{"compound": "HfZrNb2O8", "space_group": "I-42m", "method": "DFT-PBE", "remark": "doubtful: it includes the strain energy of another functional's geometry", "energy of mixing ΔE_mix (reference states: ZrNbO4 and HfNbO4, both in space group P-4m2) [meV per atom]": 0.064}